Calculated properties

| Crystal | Symmetry | Method | Remark | Energy of mixing ΔE_mix (reference states: PbS2 and SnS2, both in space group Pa-3) [meV per atom] |
|---|---|---|---|---|
| Sn3PbS8 | R-3 | HSE06 | doubtful: the cell and its end members may not have kept one structure | -0.094 |
| SnPb3S8 | R-3 | r2SCAN+rVV10 | doubtful: the cell and its end members may not have kept one structure | -0.977 |